First-principles data

crystal, system, theory, remark, result
a 2-atom Ru cluster on bare MgO(100), lowest heaped or upright form, r2SCAN+rVV10, -, shortest Ru-Ru internuclear distance in the cluster 2.14 Å; d_min to surface O 2.28 Å; net Bader charge of the cluster -0.24 e; net Hirshfeld spin moment of the cluster 3.9 Bohr magnetons; cluster/support interaction energy with the isolated cluster kept at its adsorbed geometry (positive for attraction) 1.42 eV
a 2-atom Ru cluster on monolayer h-BN, lowest flat-lying form, r2SCAN+rVV10, -, shortest Ru-Ru internuclear distance in the cluster 2.14 Å; d_min to surface N 2.19 Å; net Bader charge of the cluster 0.16 e; net Hirshfeld spin moment of the cluster 3.9 Bohr magnetons; cluster/support interaction energy with the isolated cluster kept at its adsorbed geometry (positive for attraction) 1.17 eV
supported Ru_5 cluster on bare NiAl(110), most stable 3D or vertical isomer, r2SCAN+rVV10, its magnetic state differs between methods, shortest Ru-Ru internuclear distance in the cluster 2.49 Å; d_min to surface Ni 2.40 Å; net Bader charge of the cluster -2.14 e; net Hirshfeld spin moment of the cluster 6.4 Bohr magnetons; cluster/support interaction energy with the isolated cluster kept at its adsorbed geometry (positive for attraction) 11.21 eV
"a 6-atom Ru cluster on TiN(111), with a full layer of O in the places of the next N", lowest heaped or upright form, r2SCAN+rVV10, an idealized termination, shortest Ru-Ru internuclear distance in the cluster 2.23 Å; d_min to surface O 2.06 Å; net Bader charge of the cluster 1.57 e; net Hirshfeld spin moment of the cluster 0.1 Bohr magnetons; cluster/support interaction energy with the isolated cluster kept at its adsorbed geometry (positive for attraction) 5.47 eV